First-principles data

a-In–Ga–Zn–O with cation ratio In:Ga:Zn = 1:4:1, In atom (bonded to 5 O; to 6 O without the defect; 2.35 Å from the defect) at an O vacancy (charge +2; the missing O was bonded to 1 In, 2 Ga and 1 Zn; nearest metals Ga at 1.9 Å, Zn at 2.2 Å, In at 2.3 Å, Ga at 2.4 Å and Ga at 3.5 Å) | HSE06 on r2SCAN geometries (remark: such values missed their lab check, which had only other elements; a learned potential made the glass; includes a lasting rearrangement of the glass) | C_Q (e²qQ/h) of ¹¹⁵In 98 MHz
borophosphosilicate glass with three B and two P to 14 Si (modelled as Si28B6P4O75), reaction P=O + H2 → P(H)-OH of one molecule with one P=O bond, at one 1.46 Å bond picked for a low transition state, with the attacked P bonded to O at 1.46, O at 1.55, O at 1.57 and O at 1.57 Å, and the double bond's O to 1 P, at the transition state | r2SCAN+rVV10 (remark: the glass is a bond-switching model; the highest of 2 saddles; a higher saddle may lie on the way) | Bader charge on the attacked P atom 3.59 e | Bader charge on the O atom of the double bond -1.42 e | Bader charge on the attacking H atom of the molecule -0.50 e | Bader charge q(H) of the transferred atom 0.67 e
rhombohedral TiBaO3, iridium incorporated on the barium sublattice | HSE (remark: spin-orbit coupling matters here, and is left out; less sure for a partly filled d or f shell; the host's gap is unsure) | trap level E_t − E_v (+5/+4) 0.61 eV | trap depth E_c − E_t (+5/+4) 3.55 eV
H-covered InN(000-1), reaction AlCH3(g) → AlCH3* (adsorption of a growth species), H on three top atoms in four, 1.30 nm² cell | r2SCAN+rVV10 (remark: not checked against measurements; a bond of the slab itself opens) | adsorption energy E_ads (negative if bound) -2.62 eV
cubic AlNi in #221, random distribution of B on the Al sublattice, concentration 12% on the aluminum sublattice, 6.1 per 100 sites overall | GGA-PBEsol (remark: many defects may have changed form on relaxing) | closest B···B contact 2.93 Å | shortest B–Al distance 2.38 Å | shortest B–Ni distance 1.90 Å | closest Al···Al contact 2.63 Å | shortest Al–Ni distance 2.29 Å | closest Ni···Ni contact 2.38 Å
OH adsorbed on Mo(321) precovered with 1.2 PhEt per nm², 1.67 nm² cell, PhEt: ethylbenzene | r2SCAN+rVV10//rev-vdW-DF2 (remark: the same calculation in rev-vdW-DF2 missed its lab check on clean surfaces) | reaction energy of formation from gaseous H2O and gaseous H2 -1.95 eV
MgZnSe2 in P-4m2, interstitial Fe, an ordered alloy | DD-RSH-CAM (remark: a lower state may be missing; a further charge may be stable; this method missed its lab check) | most positive stable charge state 2 e | lower limit of the stable charge states 0.00 e
Hf0.5Zr0.5O2:(Ba,W) in the polar Pca2₁ phase, on 3.12% and 3.12% of cation sites respectively, zero stress, single Hf15Zr15BaWO64 SQS cell, homogeneous polarization switching with polar and spacer layers interchanged | LDA (remark: the same calculation in r2SCAN+rVV10 missed its lab check; real films switch at far lower fields) | intrinsic E_c from the steepest slope of the path (forward) 12.1 MV/cm | theoretical intrinsic coercivity from the steepest slope of the polarization-reversal path, backward 11.3 MV/cm
V adatom on Au(111) | r2SCAN+rVV10 | d_min(adatom–Au) at the saddle point of the lowest-energy hopping path 2.55 Å | h_TS of the easiest hop (zero at the clean surface's outermost atom) 1.87 Å | Bader partial charge at the lowest-barrier hop's transition state 1.01 e | absolute Hirshfeld spin moment of the adatom at the saddle point of the easiest hop 3.13 Bohr magnetons
SiH3SiHSiH3 adsorbed on Si-terminated tetragonal WSi2(112) precovered with 9.6 Si per nm², 1.24 nm² cell | optB88-vdW//rev-vdW-DF2 (remark: the same calculation in rev-vdW-DF2 missed its lab check on clean surfaces; the surface itself rearranges) | reaction energy of formation from gaseous SiH4 and gaseous H2 -0.95 eV | adsorption energy relative to that on the clean surface (positive = destabilized) 0.21 eV
Σ5 (210)[001] symmetric tilt GB in CsCl-type RuAl with Ru on Al sites, solute coverage of 2.51 nm⁻² | PBEsol + Landauer transport (remark: the same calculation in r2SCAN missed its lab check on pure metals' clean boundaries; the functionals differ on the solute's moment; may not be converged; its magnetic state is unsure) | spin-up specific resistance 3.70 fΩ m² | spin-resolved specific resistance (spin down) 3.70 fΩ m²
H impurity at the coincidence interface of (111)-oriented Cu and (110)-oriented Mo, Γ = 1/1.11 atoms/nm², 10:8 interface supercell, twisted by 5.3°, Mo lattice strained 0.3% and -1.7% | r²SCAN (remark: not checked against measurements; an idealized interface, with no sites tried inside the Mo; the conductor would break within itself first) | free-surface segregation energy from an interstitial site in bulk Cu (negative if bound) (solute on the Mo fracture surface) -1.20 eV
amorphous ternary oxide containing indium and gallium in a mole ratio of 1 to 2, In atom (neighbours O at 2.04, 2.05, 2.08 and 2.13 Å; nearest metal Ga at 3.12 Å; 5.6 Å from the defect) at an O vacancy (charge +1; the missing O was bonded to 1 In and 2 Ga; nearest metals Ga at 2.0 Å, In at 2.0 Å, Ga at 2.5 Å, Ga at 3.0 Å and Ga at 3.4 Å) | r²SCAN (remark: a learned potential made the glass; this form is never the stable one in HSE06) | s-like net spin within the atom's PAW radius 0.003 electrons | spin-up minus spin-down p occupancy of the atom's PAW sphere 0.001 electrons | local d spin magnetization in the PAW sphere 0.001 electrons
cubic ordered Mg0.25Zn0.75Se in #215, beryllium incorporated on the magnesium sublattice, ordered alloy | DD-RSH-CAM (remark: a charge may not be stable) | trap level E_t − E_v (+2/0) 0.07 eV | trap depth E_c − E_t (+2/0) 3.30 eV
amorphous ternary oxide containing indium and zinc in a mole ratio of 1 to 2, O atom (bonded to 1 In and 3 Zn at 1.92 to 2.10 Å), non-defective cell, melt-quench realization 4 | LAK on r2SCAN geometries (remark: such values missed their lab check; a learned potential made the glass) | ¹⁷O quadrupole coupling C_Q (eQV_zz/h) 2.01 MHz
Zn4SeS3 in P-43m, Re on Zn's site, an ordered alloy | DD-RSH-CAM (remark: spin-orbit coupling matters here, and is left out; less sure for a partly filled d or f shell) | trap level E_t − E_v (+3/+2) 0.36 eV | trap depth E_c − E_t (+3/+2) 3.35 eV | trap level E_t − E_v (+2/+1) 0.97 eV | trap depth E_c − E_t (+2/+1) 2.74 eV | trap level E_t − E_v (+1/0) 1.94 eV | trap depth E_c − E_t (+1/0) 1.77 eV